Computed values

monoclinic ScBr$_{2}$I (space group #12); rVV10; bulk modulus K: 18 GPa